| Compound | Case | Functional | Remark | Result |
|---|---|---|---|---|
| amorphous InGaZnO₄ generated with a cooling rate of 3 K/ps | In atom (bonded to 5 O; 3.63 Å from the defect) at an O vacancy holding one H (charge -1; as H on metal; the missing O was bonded to 1 In and 2 Ga; nearest metals Ga at 1.6 Å, In at 1.6 Å, Ga at 2.2 Å, In at 3.1 Å and Ga at 3.6 Å) | r2SCAN | not checked against measurements; a learned potential made the glass; metals trap two of the electrons, and in HSE06 such forms are almost never as stable as charge +1; without the cell's charged background, about 0.2 eV higher per unit of positive charge; with the core hole its sign may differ | initial-state In 1s binding-energy shift (relative to its element's mean in the defect-free film) -0.02 eV; initial-state In 1s binding-energy shift (relative to the same atom without the defect) 0.06 eV |
| amorphous SiO2 of low density | one HCl molecule, at one cell's bottleneck, in a ring of 9 Si and 9 O atoms, centred 2.72 Å from the nearest atom of the undisturbed glass, closest contact H to O 2.71 Å, at the transition state | r2SCAN+rVV10 | the glass is a bond-switching model; the top is approximate, as no saddle converged | harmonic wavenumber of the guest with the glass held still (highest mode) 2930 cm-1; harmonic wavenumber of the guest with the glass held still (2nd highest mode) 240 cm-1; harmonic wavenumber of the guest with the glass held still (3rd highest mode) 170 cm-1; harmonic wavenumber of the guest with the glass held still (4th highest mode) 150 cm-1; harmonic wavenumber of the guest with the glass held still (5th highest mode) 90 cm-1 |